Computed values

compound, system, theory, remark, result
near-interface Si dangling bond with three O back-bonds at SiO2/Si-strained Si0.75Ge0.25(110), "4.3 Å into the amorphous SiO2 from interface 2, total charge 0, reaction: Si-H → bare Si + H on a nearby anion", RPBE + transition-state theory with a kT/h prefactor, one path at one site in one model; the products have a lower arrangement; the same calculation in HSE06 missed its lab check, log10 of the zero-point-corrected reverse rate per second (at 125 °C) 5.7; log10 of the zero-point-corrected reverse rate per second (at 400 °C) 8.9
"P42/nmc tetragonal HfO2, Tm on 6.25% of cation sites, compensating O vacancies on 1.56% of O sites", "fully relaxed, single Hf30Tm2O63 SQS", r2SCAN+rVV10, not checked against measurements, Hill bulk modulus 205 GPa; Hill shear modulus 66 GPa
amorphous In-Zn oxide (In:Zn = 2:1), "Zn atom (with a share of the trapped electrons; neighbours O at 1.96, 1.99 and 2.08 Å; nearest metal In at 2.82 Å; 4.08 Å from the defect) at interstitial H (charge -1; as a hydroxyl; nearest metals Zn at 2.5 Å, In at 2.5 Å, Zn at 2.5 Å, In at 2.9 Å and Zn at 3.1 Å)", LAK ΔSCF on r2SCAN geometries, "not checked against measurements; a learned potential made the glass; it may ionize in a larger cell; metals trap two of the electrons, and in HSE06 such forms are almost never as stable as charge +1; without the cell's charged background, about 0.2 eV higher per unit of positive charge", core-level Zn 2p binding-energy shift (relative to its element's mean in the defect-free film) -0.17 eV
Al(N(CH3)2)Cp* → Al(N(CH3)2)* + Cp* on Al/Ru-terminated RuAl(110) (* = adsorbed), -, rev-vdW-DF2, "this method missed its lab check; an adsorbate's ring lies on the surface, and has nearly left its metal", activation barrier from the adsorbed reactant 0.41 eV